r2SCAN+rVV10 gives KAgTe [P6₃/mmc] a theoretical least direct gap of 0.98 eV.
hybrid DFT (HSE06) predicts that InHf2NbO8 [P1] has a theoretical least direct gap of 4.86 eV.